With DFT (r2SCAN), we obtain for rhombohedral La6CoRh2Pd intermetallic (R3, No. 146) an elastic constant C11 of 58.1 GPa, an elastic constant C12 of 34.5 GPa, an elastic constant C13 of 31.2 GPa, an elastic constant C33 of 67.4 GPa, an elastic constant C44 of 13.8 GPa and an elastic constant C14 of -0.1 GPa.
Calculations on orthorhombic Nd3Zn11 intermetallic (Immm, No. 71) with DFT (r2SCAN) yield an elastic constant C44 of 49.2 GPa, an elastic constant C55 of 28.0 GPa and an elastic constant C66 of 43.8 GPa.
With r²SCAN+rVV10, we obtain for Rb2S2 (P-62m) an elastic constant C11 of 32.4 GPa, an elastic constant C12 of 18.8 GPa, an elastic constant C13 of 14.3 GPa, an elastic constant C33 of 22.1 GPa and an elastic constant C44 of 11.7 GPa.
Calculations on orthorhombic NiPd4Al intermetallic (Cmmm, No. 65) with DFT (r2SCAN) yield an elastic constant C11 of 240 GPa, an elastic constant C12 of 160 GPa, an elastic constant C13 of 124 GPa, an elastic constant C22 of 215 GPa, an elastic constant C23 of 165 GPa and an elastic constant C33 of 240 GPa.